First-principles data

| formula | space group | theory | DOS near EF (about ±0.2 eV) [states/eV per atom] |
|---|---|---|---|
| Rh4ZrMg3 | R-3m | r2SCAN | 0.393 |
| Zr2HfSe3Te3 | P3m1 | HSEsol | 0.129 |